Calculated properties

Task: estimate the hybrid DFT (HSE06) result for a Te vacancy (VTe) in AuLaBaTeSe<sub>2</sub> in Cmcm (remark: further charges may be stable).
Answer: (+2/0) thermodynamic transition level above the valence band edge 0.32 eV and (+2/0) thermodynamic transition level below the conduction band edge 1.44 eV

Task: estimate the DFT (r2SCAN) result for the Sn–Sn complex (SnIn–SnGa) in ZnGaInO<sub>4</sub> in P2/m (ordered alloy).
Answer: lowest energy found at a separation of 4.9 Å relative to the nearest-neighbor pair (charge state +2) -0.11 eV and lowest energy found at a separation of 4.91 Å relative to the nearest-neighbor pair (charge state +2) -0.10 eV

Task: estimate the r2SCAN+rVV10 with HSE06 band edges result for Al on Mg's site in Mg2CdSeS2 in Cmc21 (in the growth that favours it most).
Answer: energy of defect formation with the Fermi level at the gap centre -0.60 eV

Task: estimate the r2SCAN+U result for Mn<sub>3</sub>SiO<sub>4</sub>F<sub>2</sub>(010) surface in Pnma (top layer Mn, then F, from the bulk band edges).
Answer: electron affinity (EA) 2.16 eV